BaCuO₂ (Cmcm) / r2SCAN+U with independent particles and r2SCAN+U's gap / independent-particle electronic dielectric constant 5.57 / α at λ = 589 nm 43.85 per μm / photovoltaic efficiency limit for an absorber thickness of 50 nm 20.1 %